DFT results

According to HSE06, interstitial H near the pseudomorphic In$_{0.5}$Ga$_{0.5}$As/InP(001) interface (3.4 Å into the InP from interface 1, bonded to 1 P at charge +1, bonded to 1 In at charge -1, Fermi level at the VBM of In0.5Ga0.5As, against H2 molecules) (remark: one site in one model; its depth differs with its charge; not checked against measurements) has a defect formation energy E$_f$ for q = +1 of 0.58 eV and a defect formation energy E$_f$ for q = -1 of 2.25 eV. According to HSE06+D3(BJ), Mo_Si near the amorphous SiO$_2$/MoS$_2$ monolayer heterointerface (3.1 Å deep in the a-SiO$_2$ layer measured from interface 2, bonded to 4 O) (remark: one site in one model; the defect moves or rebonds away from this site; this method missed its lab check) has an A$_{iso}$(95Mo) of the atom with the highest spin population, q = -1 of 131.0 MHz. At the r2SCAN+rVV10 level, the reaction AlMe2(OiPr) → AlMe(OiPr)* + Me* (dissociative adsorption) on uncovered Co(0001) surface (surface supercell of 0.84 nm²) (remark: the saddle covers only a later part of the step) shows a ZPE(TS) − ZPE(initial state of the path) of 0.00 eV and a ZPE contribution to the saddle-point energy relative to the separated reactants of -0.02 eV. According to r2SCAN-D4//rev-vdW-DF2, solid Al(C13H25N2)(Me)2 (C13H25N2 has SMILES CC(=CC(C)=NC(C)(C)C)[N-]C(C)(C)C) (molecular crystal, space group Fdd2, 2 formula units per primitive cell) (remark: the same calculation in rev-vdW-DF2 missed its lab check on differences between like compounds) has a static energy of sublimation ΔE$_{sub}$, phonons and molecular vibrations excluded of 103.8 kJ mol⁻¹, an estimated sublimation enthalpy ΔH$_{sub}$ at 298 K (static ΔE$_{sub}$ − 2RT) of 98.8 kJ mol⁻¹ and a static sublimation energy (D4 dispersion term only) of 68.2 kJ mol⁻¹.